Simulation summary

When ZnAs2O4 [P42/mbc] is calculated with r²SCAN, the 1D u_rms(Zn) at 0 K is 0.045 Å, the 1D u_rms(As) at 0 K is 0.041 Å and the 1D u_rms(O) at 0 K is 0.061 Å.

When Ca₂YMoO₆ [P2₁/c] is calculated with r²SCAN+U, the 1D u_rms(Ca) at 0 K is 0.050 Å, the 1D u_rms(Y) at 0 K is 0.035 Å, the 1D u_rms(Mo) at 0 K is 0.031 Å and the 1D u_rms(O) at 0 K is 0.060 Å.

When stannite Ag₂CdSnS₄ is calculated with r²SCAN+rVV10, the 1D u_rms(Ag) at 0 K is 0.060 Å, the 1D u_rms(Cd) at 0 K is 0.049 Å, the 1D u_rms(Sn) at 0 K is 0.041 Å and the 1D u_rms(S) at 0 K is 0.056 Å.

We ran r²SCAN+rVV10 on DySI [Pmmn] and found that its 1D u_rms(Dy) at 0 K is 0.036 Å, its 1D u_rms(S) at 0 K is 0.051 Å and its 1D u_rms(I) at 0 K is 0.050 Å.

We ran r²SCAN on CaH4C4O6 [C2221] and found that its 1D u_rms(Ca) at 0 K is 0.050 Å, its 1D u_rms(H) at 0 K is 0.125 Å, its 1D u_rms(C) at 0 K is 0.055 Å and its 1D u_rms(O) at 0 K is 0.066 Å.

When Cd2TeS [P-4m2] is calculated with r²SCAN+rVV10, the 1D u_rms(Cd) at 0 K is 0.048 Å, the 1D u_rms(Te) at 0 K is 0.042 Å and the 1D u_rms(S) at 0 K is 0.055 Å.

We ran r²SCAN on Ti₅TaC₆ [C2/m] and found that its 1D u_rms(Ti) at 0 K is 0.036 Å, its 1D u_rms(Ta) at 0 K is 0.025 Å and its 1D u_rms(C) at 0 K is 0.050 Å.

We ran r²SCAN on C40 CrSi₂ [P6₂22] and found that its 1D u_rms(Cr) at 0 K is 0.034 Å and its 1D u_rms(Si) at 0 K is 0.044 Å.

We ran r²SCAN on FeB [Cmcm] and found that its 1D u_rms(Fe) at 0 K is 0.036 Å and its 1D u_rms(B) at 0 K is 0.054 Å.

We ran r²SCAN on LaScS₃ [Pnma] and found that its 1D u_rms(La) at 0 K is 0.037 Å, its 1D u_rms(Sc) at 0 K is 0.046 Å and its 1D u_rms(S) at 0 K is 0.051 Å.

When FeSn(BO3)2 [P-1] is calculated with r²SCAN+U, the 1D u_rms(Fe) at 0 K is 0.041 Å, the 1D u_rms(Sn) at 0 K is 0.030 Å, the 1D u_rms(B) at 0 K is 0.051 Å and the 1D u_rms(O) at 0 K is 0.053 Å.

We ran r²SCAN+rVV10 on Mg2HgCdSe4 [I-42m] and found that its 1D u_rms(Mg) at 0 K is 0.062 Å, its 1D u_rms(Hg) at 0 K is 0.046 Å, its 1D u_rms(Cd) at 0 K is 0.048 Å and its 1D u_rms(Se) at 0 K is 0.047 Å.

When MnCN₂ [R3̄m] is calculated with r²SCAN, the 1D u_rms(Mn) at 0 K is 0.045 Å, the 1D u_rms(C) at 0 K is 0.057 Å and the 1D u_rms(N) at 0 K is 0.062 Å.

We ran r²SCAN on Y₂FeC₄ [Ibam] and found that its 1D u_rms(Y) at 0 K is 0.036 Å, its 1D u_rms(Fe) at 0 K is 0.038 Å and its 1D u_rms(C) at 0 K is 0.055 Å.

When HgZnSe₂ [Pna2₁] is calculated with r²SCAN+rVV10, the 1D u_rms(Hg) at 0 K is 0.047 Å, the 1D u_rms(Zn) at 0 K is 0.050 Å and the 1D u_rms(Se) at 0 K is 0.044 Å.

We ran r²SCAN on monazite-type CaSO₄ and found that its 1D u_rms(Ca) at 0 K is 0.051 Å, its 1D u_rms(S) at 0 K is 0.041 Å and its 1D u_rms(O) at 0 K is 0.062 Å.